Task: estimate the HSE06 result for intermetallic LaAuIn (Pnma) (remark: doubtful: it includes the strain energy of another functional's geometry).
Answer: enthalpy of formation -0.8 eV per atom